Computed values

Within r²SCAN, Li2AuSCl [Pnma] is found to have a volume of 22.7 Å³/atom.
Within PBEsol, from the elastic constants, Rb2TlAuS2 [C2/c] is found to have a longitudinal sound speed of a polycrystal of 1.98 km/s, a shear sound speed of a polycrystal of 0.75 km/s and a Debye temperature from the elastic constants of 82 K.